First-principles data

* Li2SrMnCl8 in #2: r²SCAN+U+rVV10 shifted to the HSE06 gap refractive index at 589 nm in a direction 48° from the b axis 2.02, index of refraction at 589 nm along a principal axis tilted 43° from a 2.14, index of refraction at 589 nm along a principal axis tilted 48° from a 2.28
* K2AgSn3S8 in #160: r²SCAN+rVV10 mean net atomic charge of K from Bader analysis 0.84 e, mean net atomic charge of Ag from Bader analysis 0.58 e, mean net atomic charge of Sn from Bader analysis 1.71 e, mean net atomic charge of S from Bader analysis -0.92 e
* Au12Ge in #204: DFT (r2SCAN) bulk modulus B 139 GPa
* Rb2PdCl4 in #123: r²SCAN+rVV10 conduction-band effective mass parallel to the ab plane 0.87 mₑ, conduction-band effective mass along c 13 mₑ
* InGa14Al in Amm2: DFT (r2SCAN) density of states at the Fermi level 0.35 per eV per atom
* EuTe in Pm-3m: r²SCAN+rVV10 lightness (L*) 61, CIELAB red-green coordinate a* -5, CIELAB b* 3, chroma in the CIE L*a*b* colour space 6
* Ba3Bi2FeO9 in P-3m1: hybrid DFT (HSE06) max. abs. magnetic moment per Fe atom (within atomic spheres) 3.96 Bohr magnetons
* KMnCl3 in #127: r²SCAN+U maximum integrated spin magnetization within an atomic sphere 4.47 Bohr magnetons, energy of the lowest competing magnetic order relative to the lowest altermagnetic order -10 meV per magnetic atom; vs experiment: KMnCl3 (α, Pnma): ordered moment = 4.6 μB (for Mn)
* MnPd3In2 in #123: DFT (r2SCAN) maximum integrated spin magnetization within an atomic sphere 4.17 Bohr magnetons
* Li3Ca2NbO6 in C2/m: DFT (r2SCAN) mean net atomic charge of Li from Bader analysis 0.90 e, mean net atomic charge of Ca from Bader analysis 1.54 e, mean net atomic charge of Nb from Bader analysis 2.79 e, mean net atomic charge of O from Bader analysis -1.43 e
* SnP2O3Cl8 in #2: r²SCAN+rVV10 energy above the ground-state hull 0.0 meV/atom, E_coh 3.54 eV per atom, ρ_calc 2.63 g cm⁻³, DFT+SOC formation energy -1.423 eV per atom; vs experiment: density = 2.52 g/cm³ (single crystal, X-ray density, X-ray diffraction)
* In8Sn3Bi2 in #12: DFT (r2SCAN) bismuth electric field gradient (V_zz) 10.9 ×10²¹ V/m², EFG asymmetry (Bi) 0.65, Bi quadrupolar coupling magnitude 111 MHz, max. NQR freq. (Bi) 17.8 MHz
* Rb2S2 in #71: r²SCAN+rVV10 E(VB) − E(VB−1) 0.11 eV
* Cu3Fe2(SeO3)6 in #14: r²SCAN+U elastic tensor component C11 121 GPa, elastic tensor component C12 32.4 GPa, elastic tensor component C13 33.8 GPa, elastic tensor component C22 61.3 GPa, elastic tensor component C23 47.1 GPa, elastic tensor component C33 143 GPa
* La8Cu2Al in #12: DFT (r2SCAN) mean net atomic charge of La from Bader analysis 0.64 e, mean net atomic charge of Cu from Bader analysis -1.68 e, mean net atomic charge of Al from Bader analysis -1.76 e
* YCuSnSe3 in #63: DFT (r2SCAN) V/N 24 Å3/atom
* vaesite (NiS2): r²SCAN shifted to the HSE06 gap absorption coefficient at 589 nm from direct transitions 0.00 per μm, ideal PCE at 0.5 μm absorber thickness (direct transitions only) 9.7 %
* Ba2InSnS5 in #36: r²SCAN+rVV10 shortest Sn–S distance 2.42 angstrom, shortest In–S distance 2.48 angstrom, shortest Ba–S distance 3.15 angstrom
* Ca5TaN5 in #57: r²SCAN with spin–orbit coupling spin-orbit-induced spin splitting in the valence band 0.00 meV, α (VB spin splitting) 0.00 eV Å, spin splitting Δ_CB 0.00 meV, CB spin-splitting coefficient α 0.00 eV Å
* CaFeAl9 in P63/mmc: DFT (r2SCAN) shortest Fe–Al distance 2.43 angstrom, shortest Ca–Al distance 3.26 angstrom
* ScRhPtGa in #119: DFT (r2SCAN) ε″ (interband, 0.5 eV) 21, ε″ (interband, 0.75 eV) 18, ε″ (interband, 1 eV) 17, ε″ (interband, 1.25 eV) 16, ε″ (interband, 1.5 eV) 19, ε″ (interband, 2 eV) 19
* V5Mo4Cr2 in #2: DFT (r2SCAN) shortest Cr–Cr distance 2.51 angstrom, shortest V–V distance 2.52 angstrom, shortest V–Mo distance 2.57 angstrom
* Cr2NiRu in P4/mmm: DFT (r2SCAN) Bader volume averaged over Cr sites 10.3 Å³, Bader volume averaged over Ni sites 12.5 Å³, Bader volume averaged over Ru sites 16.4 Å³
* TaPd5Cu2 in #139: DFT (r2SCAN) ε″ (interband, 0.5 eV) 37, ε″ (interband, 0.75 eV) 26, ε″ (interband, 1 eV) 31, ε″ (interband, 1.25 eV) 43, ε″ (interband, 1.5 eV) 45, ε″ (interband, 2 eV) 32
* Ti2VTe6 in #12: r²SCAN+rVV10 shortest Ti–Te distance 2.73 angstrom, shortest V–Te distance 2.74 angstrom
* Zr2NiIr in #31: DFT (r2SCAN) lightness (L*) 79, CIELAB red-green coordinate a* -2, CIELAB b* 5, chroma in the CIE L*a*b* colour space 5
* BaMnCr2O8 in P-3m1: r²SCAN with spin–orbit coupling magnetic anisotropy constant K -0.067 MJ/m³, magnetic anisotropy ΔE -0.079 meV per magnetic atom, spin contribution to the magnetization 0.31 T
* ScHfAg in #12: DFT (r2SCAN) scandium electric field gradient (V_zz) -1.92 ×10²¹ V/m², EFG asymmetry (Sc) 0.47, Sc quadrupolar coupling magnitude 10.2 MHz, max. NQR freq. (Sc) 2.14 MHz, hafnium electric field gradient (V_zz) 14.2 ×10²¹ V/m², EFG asymmetry (Hf) 0.16
* Rb3NdBi2Se6 in #12: r²SCAN+rVV10 (remark: 4f levels left out) energy above the ground-state hull 0.0 meV/atom, ρ_calc 5.62 g cm⁻³, DFT+SOC formation energy -1.240 eV per atom
* Nb11W5 in #221: DFT (r2SCAN) Nb-4d N(E_F) per eV per Nb atom 0.89, W-5d N(E_F) per eV per W atom 0.79
* Na4Y3BiTe8 in #166: r²SCAN+rVV10 yttrium electric field gradient (V_zz) 0.084 ×10²¹ V/m², EFG asymmetry (Y) 0.02, bismuth electric field gradient (V_zz) -6.39 ×10²¹ V/m², EFG asymmetry (Bi) 0.00, Bi quadrupolar coupling magnitude 65.2 MHz, max. NQR freq. (Bi) 10.9 MHz
* SrPtZn2Sn in #44: DFT (r2SCAN) 450 nm reflectance 58 %, 550 nm reflectance 68 %, 633 nm reflectance 70 %, 650 nm reflectance 69 %